Calculated properties

orthorhombic K2HfHF5 [#38], P = 16 GPa by rSCAN → median energy of the optical transitions 13.43 eV
monoclinic Sb2STe2 [#10] by r2SCAN+rVV10 → median energy of the optical transitions 1.837 eV
ScGa2InN4 [Pmm2] by HSE06+BSE → median energy of the optical transitions 5.910 eV
Ruddlesden-Popper Ba2ZrO4 by WC → median energy of the optical transitions 7.994 eV
andalusite (Al2SiO5) by mBEEF → median energy of the optical transitions 14.17 eV
Ba3V2O8 [R-3m], +1% uniaxial strain along [1-100] by PBEsol → median energy of the optical transitions 7.420 eV, energy relative to the unstrained cell 0.297 meV/atom, uniaxial stress, positive in tension 0.765 GPa
ZrSe3 [P21/m], +2% biaxial strain in the (001) plane by rev-vdW-DF2 → median energy of the optical transitions 3.565 eV, energy relative to the unstrained cell 6.667 meV/atom, mean in-plane stress, positive in tension 2.216 GPa
CaCdMo2O8 [I-4], on the lattice of SrCaMo2O8 by r2SCAN → median energy of the optical transitions 7.444 eV
HfV2WO10 [P4], at 10 GPa by r2SCAN → median energy of the optical transitions 5.870 eV
hexagonal CaBi2HfO6 [#187] by r2SCAN → median energy of the optical transitions 6.110 eV
double perovskite tricalcium tungstate, ε_[100] = -1.2%, uniaxial by r2SCAN → median energy of the optical transitions 8.431 eV, energy relative to the unstrained cell 1.084 meV/atom, uniaxial stress, positive in tension -2.015 GPa
HgCN2 [P21/c], -1% biaxial strain in the (001) plane by rev-vdW-DF2 → median energy of the optical transitions 5.878 eV, energy relative to the unstrained cell 0.838 meV/atom, mean in-plane stress, positive in tension -0.795 GPa
tetragonal magnesium acetylide [#136] by r2SCAN → median energy of the optical transitions 7.088 eV
chalcopyrite cadmium germanium phosphide, biaxially strained by +0.8% in the (110) plane by HLE17 → median energy of the optical transitions 4.183 eV
Ag2ZnSnSTe3 [Cm] by mTASK → median energy of the optical transitions 4.384 eV
chalcopyrite AgGaSe2 [I-42d], +3.38% shear strain between [001] and [110] by rSCAN → median energy of the optical transitions 4.780 eV, energy relative to the unstrained cell 1.932 meV/atom, shear stress 0.785 GPa
trigonal antimony selenobromide [#156] by TM → median energy of the optical transitions 3.670 eV
orthorhombic silicon disulfide [#72], biaxially strained by -4.5% in the (010) plane by rev-vdW-DF2 → median energy of the optical transitions 7.042 eV, energy relative to the unstrained cell 20.31 meV/atom, mean in-plane stress, positive in tension -3.001 GPa
monoclinic Pd2PtZn2O8 [#12] by r2SCAN → median energy of the optical transitions 4.116 eV
monoclinic WAlO4 [#12] by mBJ → median energy of the optical transitions 6.754 eV
orthorhombic aluminum tetraoxycarbide [#36], under +4.5% shear between [010] and [100] by LAK → median energy of the optical transitions 10.07 eV
rhombohedral BaAl2ZrO6 [#148] by TASK → median energy of the optical transitions 12.13 eV
AgSnTlS3 [Cmcm], +1.6% biaxial strain in the (001) plane, other dimensions held by r2SCAN → median energy of the optical transitions 3.629 eV, energy relative to the unstrained cell 2.512 meV/atom, mean in-plane stress, positive in tension 1.103 GPa
silicon by PBEsol → median energy of the optical transitions 3.699 eV, energy relative to the P43212 structure -124.2 meV/atom
zinc-blende SiSn by PBEsol → median energy of the optical transitions 2.941 eV, energy relative to the P3m1 structure -7.69 meV/atom
orthorhombic HfSi3C4 [#38], ordered variant in Pm by M06-HF → median energy of the optical transitions 11.71 eV
CaIrO3-type magnesium metagermanate, biaxially strained by +2% in the (100) plane by optB86b-vdW → median energy of the optical transitions 10.12 eV
cubic Cs2CuRhF6 [#225] by r2SCAN → median energy of the optical transitions 1.403 eV
tetragonal Mg2SnSiAs4 [#82] by WC → median energy of the optical transitions 3.533 eV
SrO [P63/mmc], -2% biaxial strain in the (11-20) plane by SCAN → median energy of the optical transitions 9.162 eV
tetragonal selenium trioxide [#114] by rev-vdW-DF2 → median energy of the optical transitions 6.772 eV
wolframite-type indium niobate, ε_[010] = +1.5%, uniaxial by LAK → median energy of the optical transitions 7.208 eV, energy relative to the unstrained cell 1.207 meV/atom, uniaxial stress, positive in tension 2.365 GPa